First-principles data

TlK2F3 in I4/mmm, #139 by the Bethe-Salpeter equation (on r2SCAN's bands) → lowest singlet exciton binding energy from the Bethe–Salpeter equation 0.882 eV, energy of the first bright exciton relative to the lowest singlet exciton 0.000 meV, total oscillator strength per unit volume of the lowest-energy bright exciton 3.20 per nm³, energy of the lowest singlet exciton relative to the lowest triplet 286.6 meV
TlNaRb2F6 in Fm-3m, #225 by the Bethe-Salpeter equation (on r2SCAN's bands) → lowest singlet exciton binding energy from the Bethe–Salpeter equation 1.917 eV, energy of the first bright exciton relative to the lowest singlet exciton 388 meV, total oscillator strength per unit volume of the lowest-energy bright exciton 2.29 per nm³, oscillator strength f of the lowest-energy bright exciton, maximized over light polarization 2.3 per nm³, energy of the lowest singlet exciton relative to the lowest triplet 1225.2 meV
InNaBr3 in R-3, #148 by the Bethe-Salpeter equation (on r2SCAN's bands) → lowest singlet exciton binding energy from the Bethe–Salpeter equation 0.842 eV, energy of the first bright exciton relative to the lowest singlet exciton 0.000 meV, total oscillator strength per unit volume of the lowest-energy bright exciton 1.13 per nm³, oscillator strength f of the lowest-energy bright exciton, maximized over light polarization 3.4 per nm³, energy of the lowest singlet exciton relative to the lowest triplet 755.0 meV
Rb6OSe2 in P-3, #147 by the Bethe-Salpeter equation (on r2SCAN's bands) → lowest singlet exciton binding energy from the Bethe–Salpeter equation 0.579 eV, energy of the first bright exciton relative to the lowest singlet exciton 0.000 meV, total oscillator strength per unit volume of the lowest-energy bright exciton 0.23 per nm³, oscillator strength f of the lowest-energy bright exciton, maximized over light polarization 0.3 per nm³, energy of the lowest singlet exciton relative to the lowest triplet 38.8 meV
VK2O2N in Cmce, #64 by the Bethe-Salpeter equation (on r2SCAN's bands) → lowest singlet exciton binding energy from the Bethe–Salpeter equation 1.125 eV, energy of the first bright exciton relative to the lowest singlet exciton 1 meV, energy difference ΔE between the first non-dark singlet state and the lowest singlet state 1 meV, total oscillator strength per unit volume of the lowest-energy bright exciton 2.91 per nm³, oscillator strength f of the lowest-energy bright exciton, maximized over light polarization 8.7 per nm³, energy of the lowest singlet exciton relative to the lowest triplet 126.8 meV
AuKRb3Cl3 in Amm2, #38 by the Bethe-Salpeter equation (on r2SCAN's bands) → lowest singlet exciton binding energy from the Bethe–Salpeter equation 0.937 eV, energy of the first bright exciton relative to the lowest singlet exciton 0.000 meV, total oscillator strength per unit volume of the lowest-energy bright exciton 2.05 per nm³, oscillator strength f of the lowest-energy bright exciton, maximized over light polarization 6.2 per nm³, energy of the lowest singlet exciton relative to the lowest triplet 577.3 meV
SrHCl in P4/nmm, #129 by the Bethe-Salpeter equation (on r2SCAN's bands) → lowest singlet exciton binding energy from the Bethe–Salpeter equation 0.535 eV, energy of the first bright exciton relative to the lowest singlet exciton 0.000 meV, total oscillator strength per unit volume of the lowest-energy bright exciton 0.82 per nm³, oscillator strength f of the lowest-energy bright exciton, maximized over light polarization 2.5 per nm³, energy of the lowest singlet exciton relative to the lowest triplet 403.6 meV
RbAs4O6Br in P6/mmm, #191 by the Bethe-Salpeter equation (on r2SCAN's bands) → lowest singlet exciton binding energy from the Bethe–Salpeter equation 0.739 eV, energy of the first bright exciton relative to the lowest singlet exciton 0.000 meV, energy difference ΔE between the first non-dark singlet state and the lowest singlet state 0.000 meV, total oscillator strength per unit volume of the lowest-energy bright exciton 6.42 per nm³, oscillator strength f of the lowest-energy bright exciton, maximized over light polarization 9.6 per nm³, energy of the lowest singlet exciton relative to the lowest triplet 451.6 meV
NO2PF6 in C2/m, #12 by the Bethe-Salpeter equation (on r2SCAN's bands) → lowest singlet exciton binding energy from the Bethe–Salpeter equation 3.317 eV, energy of the first bright exciton relative to the lowest singlet exciton 1046 meV, total oscillator strength per unit volume of the lowest-energy bright exciton 0.19 per nm³, oscillator strength f of the lowest-energy bright exciton, maximized over light polarization 0.6 per nm³, energy of the lowest singlet exciton relative to the lowest triplet 1453.0 meV
Ba2CuO2Br in R-3m by the Bethe-Salpeter equation (on r2SCAN's bands) → lowest singlet exciton binding energy from the Bethe–Salpeter equation 1.147 eV, energy of the first bright exciton relative to the lowest singlet exciton 16 meV, energy difference ΔE between the first non-dark singlet state and the lowest singlet state 16 meV, total oscillator strength per unit volume of the lowest-energy bright exciton 0.13 per nm³, oscillator strength f of the lowest-energy bright exciton, maximized over light polarization 0.2 per nm³, energy of the lowest singlet exciton relative to the lowest triplet 123.2 meV
WNb2K2O9 in P3m1, #156, gap: HSE06 by the Bethe-Salpeter equation (on r2SCAN's bands) → lowest singlet exciton binding energy from the Bethe–Salpeter equation 0.515 eV, energy of the first bright exciton relative to the lowest singlet exciton 36 meV, energy difference ΔE between the first non-dark singlet state and the lowest singlet state 36 meV, total oscillator strength per unit volume of the lowest-energy bright exciton 0.29 per nm³, oscillator strength f of the lowest-energy bright exciton, maximized over light polarization 0.4 per nm³, energy of the lowest singlet exciton relative to the lowest triplet 224.4 meV
BiAsO4 in Cmcm by the Bethe-Salpeter equation (on r2SCAN's bands) → lowest singlet exciton binding energy from the Bethe–Salpeter equation 0.519 eV, energy of the first bright exciton relative to the lowest singlet exciton 29 meV, total oscillator strength per unit volume of the lowest-energy bright exciton 5.52 per nm³, oscillator strength f of the lowest-energy bright exciton, maximized over light polarization 16.5 per nm³, energy of the lowest singlet exciton relative to the lowest triplet 248.1 meV
L-SbOF in Pnma by the Bethe-Salpeter equation (on r2SCAN's bands) → lowest singlet exciton binding energy from the Bethe–Salpeter equation 0.491 eV, energy of the first bright exciton relative to the lowest singlet exciton 34 meV, energy difference ΔE between the first non-dark singlet state and the lowest singlet state 34 meV, energy of the lowest singlet exciton relative to the lowest triplet 539.6 meV
SbAsO2F2 in P-1, #2 by the Bethe-Salpeter equation (on r2SCAN's bands) → lowest singlet exciton binding energy from the Bethe–Salpeter equation 0.782 eV, energy of the first bright exciton relative to the lowest singlet exciton 35 meV, total oscillator strength per unit volume of the lowest-energy bright exciton 3.25 per nm³, oscillator strength f of the lowest-energy bright exciton, maximized over light polarization 9.8 per nm³, energy of the lowest singlet exciton relative to the lowest triplet 626.3 meV
Li2CsCl3 in Cmcm, #63, gap: G0W0 by the Bethe-Salpeter equation (on r2SCAN's bands) → lowest singlet exciton binding energy from the Bethe–Salpeter equation 1.073 eV, energy of the first bright exciton relative to the lowest singlet exciton 10 meV, energy difference ΔE between the first non-dark singlet state and the lowest singlet state 10 meV, total oscillator strength per unit volume of the lowest-energy bright exciton 4.00 per nm³, oscillator strength f of the lowest-energy bright exciton, maximized over light polarization 12.0 per nm³, energy of the lowest singlet exciton relative to the lowest triplet 283.0 meV
PdPbF6 in R-3m, #166 by the Bethe-Salpeter equation (on r2SCAN's bands) → lowest singlet exciton binding energy from the Bethe–Salpeter equation 2.526 eV, energy of the first bright exciton relative to the lowest singlet exciton 1869 meV, total oscillator strength per unit volume of the lowest-energy bright exciton 0.43 per nm³, energy of the lowest singlet exciton relative to the lowest triplet 496.5 meV
MgCaAs2O7 in C2, #5, gap: G0W0 by the Bethe-Salpeter equation (on r2SCAN's bands) → lowest singlet exciton binding energy from the Bethe–Salpeter equation 0.842 eV, energy of the first bright exciton relative to the lowest singlet exciton 0.000 meV, energy difference ΔE between the first non-dark singlet state and the lowest singlet state 0.000 meV, total oscillator strength per unit volume of the lowest-energy bright exciton 0.59 per nm³, oscillator strength f of the lowest-energy bright exciton, maximized over light polarization 1.8 per nm³, energy of the lowest singlet exciton relative to the lowest triplet 441.7 meV
AlHgF4 in P-1, #2 by the Bethe-Salpeter equation (on r2SCAN's bands) → lowest singlet exciton binding energy from the Bethe–Salpeter equation 1.556 eV, energy of the first bright exciton relative to the lowest singlet exciton 0.000 meV, energy difference ΔE between the first non-dark singlet state and the lowest singlet state 0.000 meV, total oscillator strength per unit volume of the lowest-energy bright exciton 3.63 per nm³, oscillator strength f of the lowest-energy bright exciton, maximized over light polarization 10.9 per nm³, energy of the lowest singlet exciton relative to the lowest triplet 1170.3 meV
Rb3Sn2O3Br in P-3m1 by the Bethe-Salpeter equation (on r2SCAN's bands) → lowest singlet exciton binding energy from the Bethe–Salpeter equation 0.517 eV, energy of the first bright exciton relative to the lowest singlet exciton 0.000 meV, energy difference ΔE between the first non-dark singlet state and the lowest singlet state 0.000 meV, total oscillator strength per unit volume of the lowest-energy bright exciton 2.80 per nm³, oscillator strength f of the lowest-energy bright exciton, maximized over light polarization 4.2 per nm³, energy of the lowest singlet exciton relative to the lowest triplet 422.1 meV
Cs3PO2S2 in Pnma, #62, gap: G0W0 by the Bethe-Salpeter equation (on r2SCAN's bands) → lowest singlet exciton binding energy from the Bethe–Salpeter equation 1.184 eV, energy of the first bright exciton relative to the lowest singlet exciton 14 meV, energy difference ΔE between the first non-dark singlet state and the lowest singlet state 14 meV, total oscillator strength per unit volume of the lowest-energy bright exciton 0.25 per nm³, oscillator strength f of the lowest-energy bright exciton, maximized over light polarization 0.8 per nm³, energy of the lowest singlet exciton relative to the lowest triplet 446.7 meV
Sr2CoH6I in R-3m by the Bethe-Salpeter equation (on r2SCAN's bands) → lowest singlet exciton binding energy from the Bethe–Salpeter equation 1.424 eV, energy of the first bright exciton relative to the lowest singlet exciton 1117 meV, total oscillator strength per unit volume of the lowest-energy bright exciton 0.14 per nm³, oscillator strength f of the lowest-energy bright exciton, maximized over light polarization 0.2 per nm³, energy of the lowest singlet exciton relative to the lowest triplet 433.6 meV
GaNaOSe in P63/m, #176 by the Bethe-Salpeter equation (on r2SCAN's bands) → lowest singlet exciton binding energy from the Bethe–Salpeter equation 0.594 eV, energy of the first bright exciton relative to the lowest singlet exciton 0.000 meV, energy difference ΔE between the first non-dark singlet state and the lowest singlet state 0.000 meV, total oscillator strength per unit volume of the lowest-energy bright exciton 2.94 per nm³, oscillator strength f of the lowest-energy bright exciton, maximized over light polarization 8.8 per nm³, energy of the lowest singlet exciton relative to the lowest triplet 112.0 meV
CaLiN in F-43m, #216 by the Bethe-Salpeter equation (on r2SCAN's bands) → lowest singlet exciton binding energy from the Bethe–Salpeter equation 0.461 eV, energy of the first bright exciton relative to the lowest singlet exciton 69 meV, total oscillator strength per unit volume of the lowest-energy bright exciton 3.41 per nm³, energy of the lowest singlet exciton relative to the lowest triplet 10.5 meV
CsAsO2 in Pbcm, #57 by the Bethe-Salpeter equation (on r2SCAN's bands) → lowest singlet exciton binding energy from the Bethe–Salpeter equation 1.516 eV, energy of the first bright exciton relative to the lowest singlet exciton 24 meV, energy difference ΔE between the first non-dark singlet state and the lowest singlet state 24 meV, total oscillator strength per unit volume of the lowest-energy bright exciton 1.67 per nm³, oscillator strength f of the lowest-energy bright exciton, maximized over light polarization 5.0 per nm³, energy of the lowest singlet exciton relative to the lowest triplet 628.8 meV
orthorhombic TlF in Pbcm, #57 by the Bethe-Salpeter equation (on r2SCAN's bands) → lowest singlet exciton binding energy from the Bethe–Salpeter equation 0.303 eV, energy of the first bright exciton relative to the lowest singlet exciton 0.000 meV, total oscillator strength per unit volume of the lowest-energy bright exciton 3.37 per nm³
ilmenite NbLiO3, gap: HSE06 by the Bethe-Salpeter equation (on r2SCAN's bands) → lowest singlet exciton binding energy from the Bethe–Salpeter equation 1.129 eV, energy of the first bright exciton relative to the lowest singlet exciton 74 meV, energy difference ΔE between the first non-dark singlet state and the lowest singlet state 74 meV, total oscillator strength per unit volume of the lowest-energy bright exciton 0.15 per nm³, oscillator strength f of the lowest-energy bright exciton, maximized over light polarization 0.4 per nm³, energy of the lowest singlet exciton relative to the lowest triplet 295.4 meV
V2SrO6 in C2/m, #12, gap: HSE06 by the Bethe-Salpeter equation (on r2SCAN's bands) → lowest singlet exciton binding energy from the Bethe–Salpeter equation 2.188 eV, energy of the first bright exciton relative to the lowest singlet exciton 412 meV, energy difference ΔE between the first non-dark singlet state and the lowest singlet state 7 meV, total oscillator strength per unit volume of the lowest-energy bright exciton 0.13 per nm³, oscillator strength f of the lowest-energy bright exciton, maximized over light polarization 0.4 per nm³, energy of the lowest singlet exciton relative to the lowest triplet 170.2 meV
As8O13 in R3m, #160, gap: G0W0 by the Bethe-Salpeter equation (on r2SCAN's bands) → lowest singlet exciton binding energy from the Bethe–Salpeter equation 1.563 eV, energy of the first bright exciton relative to the lowest singlet exciton 0.000 meV, energy difference ΔE between the first non-dark singlet state and the lowest singlet state 0.000 meV, total oscillator strength per unit volume of the lowest-energy bright exciton 0.11 per nm³, oscillator strength f of the lowest-energy bright exciton, maximized over light polarization 0.2 per nm³, energy of the lowest singlet exciton relative to the lowest triplet 415.3 meV
SnTiSrBaO6 in F-43m, #216 by the Bethe-Salpeter equation (on r2SCAN's bands) → lowest singlet exciton binding energy from the Bethe–Salpeter equation 0.999 eV, energy of the first bright exciton relative to the lowest singlet exciton 542 meV, total oscillator strength per unit volume of the lowest-energy bright exciton 3.06 per nm³, oscillator strength f of the lowest-energy bright exciton, maximized over light polarization 3.1 per nm³, energy of the lowest singlet exciton relative to the lowest triplet 158.0 meV
CsBrF in I4/mmm by the Bethe-Salpeter equation (on r2SCAN's bands) → lowest singlet exciton binding energy from the Bethe–Salpeter equation 2.579 eV, energy of the lowest singlet exciton relative to the lowest triplet 673.9 meV
Na2TiO3 in C2/c, gap: G0W0 by the Bethe-Salpeter equation (on r2SCAN's bands) → lowest singlet exciton binding energy from the Bethe–Salpeter equation 1.880 eV, energy of the first bright exciton relative to the lowest singlet exciton 0.000 meV, total oscillator strength per unit volume of the lowest-energy bright exciton 0.11 per nm³, oscillator strength f of the lowest-energy bright exciton, maximized over light polarization 0.3 per nm³, energy of the lowest singlet exciton relative to the lowest triplet 47.5 meV
BiSbCl4 in P1, #1 by the Bethe-Salpeter equation (on r2SCAN's bands) → lowest singlet exciton binding energy from the Bethe–Salpeter equation 0.358 eV